Computed values

[an optimally tuned hybrid (PBE-based, with a spin-orbit correction)] La1 Nb2 O7 Rb1 (space group P4/mmm, No. 123): calculated lowest direct band gap minus fundamental band gap from the optimally tuned hybrid = 0.20 eV